## Co2Al5 (P63/mmc)
r2SCAN results
interband ε2 (3 eV): 16
interband ε2 (5 eV): 12

## Ni2Cu7Zn3 (I4/mmm)
r2SCAN results
mean Bader basin volume (Ni): 11.9 Å³
mean Bader basin volume (Cu): 11.7 Å³
mean Bader basin volume (Zn): 11.4 Å³